Simulation summary

With DFT (r2SCAN), we obtain for Sc6PtP2Se3 in C2/m an average net Bader charge per Sc atom of 1.67 e, an average net Bader charge per Pt atom of -2.00 e, an average net Bader charge per P atom of -1.88 e and an average net Bader charge per Se atom of -1.42 e. Calculations on Ho7FeI12 in R-3 with r2SCAN+rVV10 yield an average net Bader charge per Ho atom of 1.56 e, an average net Bader charge per Fe atom of -2.58 e and an average net Bader charge per I atom of -0.69 e. Calculations on PtCu8Au2 in Immm with DFT (r2SCAN) yield an average net Bader charge per Pt atom of -0.74 e, an average net Bader charge per Cu atom of 0.20 e and an average net Bader charge per Au atom of -0.45 e. With DFT (r2SCAN), we obtain for Ca2PtAu in Amm2 an average net Bader charge per Ca atom of 1.40 e, an average net Bader charge per Pt atom of -1.54 e and an average net Bader charge per Au atom of -1.25 e.